Computed values

formula	symmetry	system	method	remark	surface energy [J/m2]
AuCu2	I41/amd	(001) surface, 11.5 Å film	MACE-MPA-0 (machine-learned potential)	-	0.88
Pd3AuBi2Sb6	R-3	(0001) surface, 3.7 Å film	HSE06	doubtful: it includes the strain energy of another functional's geometry	0.40
Sc₂Mo₂C₃ (001) surface	No. 12	15.5 Å film	PBEsol	-	2.21
Pd₂CuIn (112̄0) surface	No. 156	5.8 Å film	HISS	doubtful: it includes the strain energy of another functional's geometry	0.91